compound; space group; case; theory; remark; result
Mn₄Sc₂SiGeC₂; Amm2; -; DFT (PBEsol); -; "density of states within about 0.2 eV of the Fermi energy 0.635 states/eV per atom; spin polarization near the Fermi level 2.05 %; largest on-site spin moment 1.053 μ_B"
SnSi₄CGe₄; I-4m2; -; DFT (r2SCAN); -; density of states within about 0.2 eV of the Fermi energy 0.133 states/eV per atom
CuV₅; P4/mmm; same cell size and shape as Nb₅Cu; DFT (r2SCAN); -; density of states within about 0.2 eV of the Fermi energy 1.579 states/eV per atom
β-MoB; Cmcm; uniaxial strain ∥ [010]: +0.8%; DFT (PBEsol); doubtful: the k-mesh, or the interpolation on it, may be too coarse; "density of states within about 0.2 eV of the Fermi energy 0.464 states/eV per atom; Fermi velocity averaged over the Fermi surface 5.686 10⁵ m/s"